Calculations on monoclinic Al2W2O7 in C2/m, no. 12 (at the lattice parameters of Al2Hf2O7) with DFT (r2SCAN) (remark: doubtful) yield a mean distance from the W site to its 7 nearest neighbours of 2.213 Å.